First-principles data

We ran r2SCAN meta-GGA on BaCaLa<sub>2</sub>Rh (P4/mmm, no. 123) and found that its density of states within about 0.2 eV of the Fermi level is 0.919 states/eV per atom, its Drude plasma energy (mean over directions) is 2.563 eV, its Drude plasma energy (in the basal plane) is 2.698 eV, its Drude plasma energy (along c) is 2.270 eV, its resistivity times mean free path, ρλ (mean over directions) is 25.80 10⁻¹⁶ Ω m² and its resistivity times mean free path, ρλ (in the basal plane) is 24.16 10⁻¹⁶ Ω m².
When LaNi<sub>2</sub>Si (R-3m, no. 166) is calculated with vdW-DF2 (remark: doubtful: the average over energy may be far from the value at the Fermi level itself, and can even change the other way), the density of states within about 0.2 eV of the Fermi level is 0.691 states/eV per atom.